Computed values

Ba₂SrPd₉ (No. 12), neutral interstitial Pd, 36-atom supercell, referenced to the pure elements; PET-MAD-S 1.6 (machine-learned potential); E_form 1.92 eV
Nb3Mo5CN7 (Pm), neutral C-on-N antisite (site 3 of 7), 32-atom cell, from the pure elements; HSE06 hybrid DFT (remark: doubtful: it includes the strain energy of another functional's geometry); E_form 0.77 eV